First-principles data

Calculations on W in hcp Ru at the symmetric tilt grain boundary with boundary plane (10-13) and rotation axis [1-210] (one solute atom per 0.67 nm²) with DFT (PBEsol) (remark: the same calculation in r2SCAN missed its lab check) yield a segregation energy from a substitutional site in bulk Ru (negative if bound) (most stable site) of -0.31 eV.